First-principles data

We ran DFT (PBEsol) on a Si dopant on a W site (site 2 of 2) in monoclinic tungsten(VI) oxide (No. 14) (substitution level 1/8) and found that its substitution energy is 3.55 eV.

When a Zn dopant on a Ni site in Y2CoNiO6 (No. 148) (substitution level 1/4) is calculated with HSE06 hybrid DFT, the substitution energy is 0.36 eV.